DFT results

| crystal | space group | system | functional | result |
|---|---|---|---|---|
| rhombohedral CrCl3 | R-3 | - | PBEsol+DMFT | largest lasting moment of a d shell in the paramagnet 3.047 μB; largest instantaneous moment of a d shell 3.211 μB |
| TiPtCu$_{4}$ | F$\bar{4}$3m | - | PBEsol+DMFT | largest lasting moment of a d shell in the paramagnet 0.102 μB; largest instantaneous moment of a d shell 1.647 μB |
| L12 CrPt$_{3}$ | - | - | PBEsol+DMFT | largest lasting moment of a d shell in the paramagnet 3.504 μB; largest instantaneous moment of a d shell 3.752 μB |
| RhNi$_{3}$ | P6$_{3}$/mmc | (0001) surface plane, 8.2 Å thick | PBEsol+DMFT | largest lasting moment of a d shell in the paramagnet 0.470 μB; largest instantaneous moment of a d shell 1.238 μB; mass enhancement of the quasiparticles 2.163 |
| fcc Cu | - | vanadium substitutional, 12.5% V doping | PBEsol+DMFT | largest lasting moment of a d shell in the paramagnet 2.911 μB; largest instantaneous moment of a d shell 3.202 μB |
| YNbN2 | P63/mmc | Ta substituting for Nb, 1 in 8 | PBEsol+DMFT | largest lasting moment of a d shell in the paramagnet 0.053 μB; largest instantaneous moment of a d shell 1.582 μB |
| tau-MnAl | - | Cd replacing Al, 1 of 16 replaced | PBEsol+DMFT | largest lasting moment of a d shell in the paramagnet 2.693 μB; largest instantaneous moment of a d shell 3.054 μB |
| ZrMnPt$_{2}$ | - | (100)-oriented film, ≈8 Å thick, Mn → Ti substitution at the outermost Mn sites | PBEsol+DMFT | largest lasting moment of a d shell in the paramagnet 3.247 μB; largest instantaneous moment of a d shell 3.461 μB |